Within r²SCAN, C4H12AgNS5 (space group Cc) is found to have a powder d of 8.12 pm/V, a largest d with pump and harmonic polarised alike of 18.6 pm/V and a Miller ratio of 0.524 pm/V.
Within r2SCAN+U, V$_{2}$CrRbO$_{7}$ (space group P2/c, #13) (at 300 kelvin) is found to have a median free path (heat carriers) of 15 nm, a median speed (heat carriers) of 2.5 km/s and a median lifetime (heat carriers) of 7.4 ps.
VKOF$_{4}$ (space group P2$_{1}$/c, #14) was studied in HSE, where its electronic permittivity equals 2.27, its refractive index equals 1.51, its birefringence equals 0.029, its reflectance below the gap equals 0.041 and its electronic polarisability equals 7.15 Å³ per formula unit.
Within HSE06 with spin–orbit coupling, electrons in montroydite (HgO) (space group Pnma) is found to have a Seebeck coefficient at 300 K (doping 1e+18 per cm³) of -577 μV/K, a Seebeck coefficient at 300 K (doping 1e+19 per cm³) of -379 μV/K, a Seebeck coefficient at 300 K (doping 1e+20 per cm³) of -182 μV/K and a Seebeck coefficient at 300 K (doping 1e+21 per cm³) of -34 μV/K.
Within r²SCAN, PdSrP (space group P6$_{3}$/mmc, #194) is found to have a vibrational free energy (50 K) of 28 meV/atom, a vibrational free energy (100 K) of 23 meV/atom, a vibrational free energy (200 K) of 1 meV/atom, a vibrational free energy (298 K) of -32 meV/atom, a vibrational free energy (600 K) of -176 meV/atom and a vibrational free energy (1000 K) of -426 meV/atom.
Hole carriers in AlGaMgSe$_{4}$ (space group I$\bar{4}$, #82) was studied in HSE06 with spin–orbit coupling, where its Seebeck coefficient at 300 K (doping 1e+18 per cm³) equals 558 μV/K, its Seebeck coefficient at 300 K (doping 1e+19 per cm³) equals 364 μV/K, its Seebeck coefficient at 300 K (doping 1e+20 per cm³) equals 192 μV/K and its Seebeck coefficient at 300 K (doping 1e+21 per cm³) equals 71 μV/K.
ZrSm$_{2}$S$_{5}$ (space group Pnma, #62) (at 600 kelvin) was studied in r²SCAN, where its cubic forces at classical thermal displacements percent of harmonic equals 22, its four phonon percent of heat carrying phonons scattering equals 6 and its tunnelling percent of conductivity equals 21.
Within r²SCAN, TiCu$_{4}$Te$_{4}$ (space group I$\bar{4}$2m, #121) (at 300 kelvin) is found to have a frequency below which heat is carried (50%) of 29 cm-1 and a frequency below which heat is carried (90%) of 62 cm-1.